Calculated properties

With DFT-r2SCAN, we obtain for triclinic KB₃S₅ in P1 (remark: doubtful) an orientationally averaged effective hole mass (harmonic average) of 4.811 m0.
In experiments on unstrained Se (trigonal, P3121), the hole mass is 1.4 m_e (density-of-states). With vdW-DF2, we obtain for trigonal Se in P3₁21 (+1.5% uniaxial strain parallel to [112̄0]) (remark: doubtful) an orientationally averaged effective hole mass (harmonic average) of 0.424 m0.
Calculations on tetragonal Sr₂SnZr₃O₉ in P4/mmm with DFT-r2SCAN yield an orientationally averaged effective hole mass (harmonic average) of 1.645 m0.
With LMBJ, we obtain for monoclinic Cs₂Cu₂Cd₂Se₃S in Cm (remark: doubtful) an orientationally averaged effective hole mass (harmonic average) of 2.276 m0.
With MS2, we obtain for hexagonal In₂CN₂O₂ in P6₃/mmc (remark: doubtful) an orientationally averaged effective hole mass (harmonic average) of 1.340 m0.
With r²SCAN+D3(BJ), we obtain for monoclinic C₂₂H₁₈N₄O₆S₂ in P2₁/c an orientationally averaged effective hole mass (harmonic average) of 3.904 m0.
With DFT (LDA), we obtain for orthorhombic CdH₂F₄ in Fddd (remark: doubtful) an orientationally averaged effective hole mass (harmonic average) of 6.403 m0.
Calculations on monoclinic C₆H₆S₆ in P2₁/c with r²SCAN+D3(BJ) yield an orientationally averaged effective hole mass (harmonic average) of 3.471 m0.